crystal  symmetry  theory  computed smallest direct gap [eV]
Zn<sub>5</sub>S<sub>2</sub>Se<sub>2</sub>Te  R3m, no. 160  HSE06  1.289